First-principles data

Sn3GeS8 (P2/m), on the lattice of Sn3GeSe8 by PBE+D3(BJ) → mean distance to the nearest neighbour 2.566 Å, mean distance from the S site to its 3 nearest neighbours 2.601 Å
hexagonal ordered Ta₀.₂Nb₀.₈N (No. 187) by PET-OMat-S (machine-learned potential) → bulk modulus 322 GPa